Calculated properties

Task: estimate the r2SCAN result for K2Li2SnTe4 [C222].
Answer: harmonic average of the effective mass of holes over crystal directions 1.029 mₑ

Q: What does WC give for Sn2NaAgI6 [R3, no. 146]?
A: The harmonic average of the effective mass of holes over crystal directions is 0.532 mₑ, the modulus of rigidity (Hill average) is 4.34 GPa, the modulus of elasticity (Hill average) is 12.27 GPa, the C11 is 26.14 GPa and the C12 is 19.23 GPa.

Task: estimate the PBEsol result for K2RbH3 [Immm, no. 71].
Answer: harmonic average of the effective mass of holes over crystal directions 1.817 mₑ, modulus of rigidity (Hill average) 5.54 GPa, modulus of elasticity (Hill average) 14.36 GPa, Poisson's ratio (Voigt–Reuss–Hill average) 0.296 and longitudinal acoustic velocity (polycrystalline average) 3.182 km s⁻¹

Q: What does r2SCAN give for GaKSSe [C2/m, no. 12] (remark: doubtful)?
A: The harmonic average of the effective mass of holes over crystal directions is 0.486 mₑ.